Simulation summary

When Sn₂Pt₅ (P4/mmm) is calculated with PET-OMat-S (machine-learned potential), the heat of formation is -0.36 eV/atom. When Ba4AuPTeS (Pm) is calculated with r²SCAN, the orientationally averaged effective hole mass (harmonic average) is 0.661 m_e.